First-principles data

1. cubic Li₃Sb (Pm-3m), neutral Li on the Sb site, lithium-rich, 32 atoms/cell: PBEsol defect formation enthalpy ΔH_f -1.23 eV
2. tetragonal CsRb₅O₂Br₂ (I4/mmm): PBE ρ 3.495 g/cc, mean nearest-neighbour (NN) spacing 3.038 angstrom, unit cell dimension a 7.898 angstrom, unit-cell edge length c 11.46 angstrom, mean nearest-neighbour (NN) distance of rubidium for a coordination number of 2 2.796 angstrom, mean nearest-neighbour (NN) distance of cesium for a coordination number of 2 2.922 angstrom
3. MoSi₂, (001)-oriented slab, thickness ~8 Å, Al replacing the outermost Si atoms: rev-vdW-DF2 theoretical band-gap energy 0.00 eV
4. LiAgCl2 (R3m): CHGNet 0.3.0+D3(BJ) (machine-learned potential) (remark: doubtful: it relaxed to a cell whose proportions differ from the given one's by over 8%) V/N 22.0 Å^3/atom
5. trigonal Al₂PAs (P3m1), neutral missing P atom, 36-atom simulation cell: HSE06 net spin magnetic moment per cell 1 Bohr magnetons, largest atomic spin magnetic moment 0.058 Bohr magnetons
6. orthorhombic Si₅CGe₄ (100) (Imm2), 5.6 Å slab: PBEsol surface energy γ 1.07 J/m²
7. rock-salt InSe (Fm-3m): LDA DOS near E_F (about ±0.4 eV) 0.481 states/eV per atom
8. rhombohedral MgSiTe₃ (R3m), 2D slab, 3L: LDA (remark: doubtful) work function φ 5.09 eV
9. InAlSeTe, 2D slab: PBE (remark: doubtful) electron affinity 4.40 eV
10. Al4SbPAs2 (Pm): PBEsol E_f -0.36 eV per atom
11. cubic Li₂WO₄ (Fd-3m), vanadium substituting for W, 1 in every 4 substituted: PBEsol net spin magnetic moment per cell 0.999 Bohr magnetons, largest atomic spin magnetic moment 0.179 Bohr magnetons
12. Ge3Si (P3m1), neutral Si vacancy (site 2 of 3), 48-atom cell: GFN1-xTB (tight binding) theoretical gap between the highest occupied and lowest unoccupied levels 0.000 eV
13. HfZrN2 (P-3m1), Sc substituting for Zr, 1 in 8: PBEsol DOS near E_F (about ±0.4 eV) 0.244 states/eV per atom
14. β1-NiZn (P4/mmm): r²SCAN E_f -0.26 eV per atom
15. trigonal HfSn₃Se₈ (P-3m1), 2D slab, 1 monolayer: SevenNet-l3i5+D3(BJ) (machine-learned potential) energy of cleavage 0.35 J/m²
16. Pb2ZrTiO6 (Pmm2): PBEsol unit cell dimension a 4.008 angstrom, unit-cell edge length b 7.934 angstrom, unit-cell edge length c 4.274 angstrom